First-principles data

According to HSE06 on r²SCAN geometries, a Zn atom (bonded to 3 O; to 4 O without the defect; 3.46 Å from the defect) at an O vacancy holding two H (charge +2; as one H on metal and a hydroxyl; the missing O was bonded to 2 In and 2 Zn; nearest metals In at 2.1 Å, In at 2.2 Å, Zn at 2.6 Å, Zn at 3.1 Å and Zn at 3.2 Å) in amorphous In-Ga-Zn oxide (In:Ga:Zn = 2:1:3) (remark: such values missed their lab check; a learned potential made the glass) has an electric quadrupole interaction constant C_Q(⁶⁷Zn) of 51.4 MHz. According to HSE06 on r²SCAN geometries, a Zn atom (bonded to 4 O; 3.32 Å from the defect) at an O vacancy with one H 3.9 Å away (charge -1; as H on metal; the missing O was bonded to 4 Zn; the metals nearest to the vacant site are Zn at 1.6 Å, Zn at 1.8 Å, Zn at 1.9 Å, Zn at 2.1 Å and Zn at 2.9 Å) in non-crystalline Ga-Zn oxide of metal composition Ga:Zn = 1:2 (remark: such values missed their lab check; a learned potential made the glass; it may ionize in a larger cell; metals trap two of the electrons, and in HSE06 such forms are almost never as stable as charge +1; the sign means little, as η is near 1) has an electric quadrupole interaction constant C_Q(⁶⁷Zn) of 31.7 MHz. At the HSE06 on r²SCAN geometries level, a Zn atom (bonded to 4 O; 3.35 Å from the defect) at an O vacancy (charge +2; the missing O was bonded to 2 Ga and 1 Zn; nearest metals Ga at 2.1 Å, Zn at 2.1 Å, Ga at 2.5 Å, Zn at 2.8 Å and Ga at 3.1 Å) in non-crystalline Ga-Zn oxide of metal composition Ga:Zn = 2:1 (remark: such values missed their lab check; a learned potential made the glass; includes a lasting rearrangement of the glass) shows an electric quadrupole interaction constant C_Q(⁶⁷Zn) of -21.6 MHz. At the LAK on r²SCAN geometries level, a Zn atom (bonded to 4 O; 2.44 Å from the defect) at interstitial H (charge +1; as a hydroxyl; nearest metals Zn at 2.4 Å, Zn at 2.4 Å, Zn at 2.4 Å, Zn at 2.7 Å and Ga at 2.7 Å) in non-crystalline Ga-Zn oxide of metal composition Ga:Zn = 1:1 (remark: such values missed their lab check; a learned potential made the glass) shows an electric quadrupole interaction constant C_Q(⁶⁷Zn) of 24.3 MHz. At the HSE06 on r²SCAN geometries level, a Zn atom (bonded to 4 O at 1.95 to 2.02 Å) (the lower in coupling of 2 such) in non-crystalline In-Zn oxide of metal composition In:Zn = 1:2 (quenched structure 7, no defects) (remark: such values missed their lab check; a learned potential made the glass) shows an electric quadrupole interaction constant C_Q(⁶⁷Zn) of -12.3 MHz. According to HSE06 on r²SCAN geometries, a Zn atom (bonded to 3 O; to 4 O without the defect; 1.94 Å from the defect) at an O vacancy (charge 0; the missing O was bonded to 5 Zn; nearest metals Zn at 1.9 Å, Zn at 2.0 Å, Zn at 2.1 Å, Zn at 2.4 Å and Zn at 2.6 Å) in amorphous Ga-Zn oxide (Ga:Zn = 1:5) (remark: such values missed their lab check; a learned potential made the glass; the sign means little, as η is near 1) has an electric quadrupole interaction constant C_Q(⁶⁷Zn) of -20.9 MHz. At the DFT (r2SCAN) level, a Zn atom (bonded to 4 O; 2.32 Å from the defect) at interstitial H (charge +1; as a hydroxyl; nearest metals Zn at 2.3 Å, Zn at 2.4 Å, In at 2.7 Å, Zn at 2.9 Å and Zn at 3.2 Å) in non-crystalline In-Zn oxide of metal composition In:Zn = 1:3 (remark: such values missed their lab check; a learned potential made the glass; includes a lasting rearrangement of the glass) shows an electric quadrupole interaction constant C_Q(⁶⁷Zn) of 32.5 MHz and a η (EFG) of 0.50. At the HSE06 on r²SCAN geometries level, a Zn atom (bonded to 4 O; 2.42 Å from the defect) (the higher in coupling of 2 such) at interstitial H (charge +1; as a hydroxyl; nearest metals Ga at 2.2 Å, Zn at 2.4 Å, Zn at 2.4 Å, Zn at 2.5 Å and In at 2.7 Å) in InGaZnO4 (amorphous, quench rate = 3 K/ps) (remark: such values missed their lab check; a learned potential made the glass; the sign means little, as η is near 1) shows an electric quadrupole interaction constant C_Q(⁶⁷Zn) of -9.5 MHz.